Calculated properties

Calculations on 4H-SiC (started as P63mc) with optB86b-vdW (remark: doubtful: it includes the strain energy of another functional's geometry) yield an energy relative to the R3m structure of -780.1 meV/atom.
With Stillinger-Weber (force field), we obtain for wurtzite ZnS (No. 186) (started as wurtzite) an energy relative to the R3m structure of 0.00 meV/atom.